Simulation summary

r²SCAN+rVV10//rev-vdW-DF2 gives MoI<sub>2</sub>(ads) on O-precovered Mo(110) with an O areal density of 6.2 × 10^14 cm⁻² (supercell area of 1.12 nm²) (remark: the same calculation in rev-vdW-DF2 missed its lab check on clean surfaces; the layer rearranges into a higher form than its reference, and a lower one may exist) a formation energy w.r.t. Mo(s) + HI(g) + H<sub>2</sub>(g) of -3.10 eV.
r²SCAN+rVV10//rev-vdW-DF2 gives the cyclic adsorbate cyclo[CH<sub>2</sub>CH<sub>2</sub>CHCHCH] on a Ru(10-15) slab (remark: the same calculation in rev-vdW-DF2 missed its lab check) a formation energy relative to CH<sub>4</sub>(g) and H<sub>2</sub>(g) of 3.40 eV.
HISS gives the molecular N<sub>2</sub> interstitial defect in a-InGaZnO<sub>4</sub> (E<sub>F</sub> = E<sub>CBM</sub>, with respect to N<sub>2</sub>(g), site bordering a void, geometry at charge 0: N<sub>2</sub> molecule, both N atoms without metal bonds) (remark: a learned potential made the glass; not checked against measurements; without dispersion; one site in one model) an E^f (q = 0) of 0.56 eV.
rev-vdW-DF2 predicts that Rh(cyclo[CCHCHCHCH])(cod) adsorbed on Rh(111) (cod: 1,5-cyclooctadiene) (remark: this method missed its lab check) has a formation energy w.r.t. Rh(s) + CH<sub>4</sub>(g) + H<sub>2</sub>(g) of 10.97 eV.
rev-vdW-DF2 predicts that WF2 adsorbed on W(110) (remark: this method missed its lab check) has a formation energy w.r.t. W(s) + HF(g) + H<sub>2</sub>(g) of -1.94 eV.